DFT results

tetragonal SrTiO3 in I4/mcm, (1 0 0) surface plane, film thickness 5.6 Å by DFT (PBE) → electron affinity 2.4 eV [experimental value: SrTiO3 (Pm-3m): electron affinity 3.9 eV]
SnSSe in I41md, (110) surface, 10.6 Å film by DFT (PBEsol) → mean distance to the nearest neighbour 2.569 Å, distance between the film's outermost nuclei 8.674 Å, shortest distance between two atoms 2.477 Å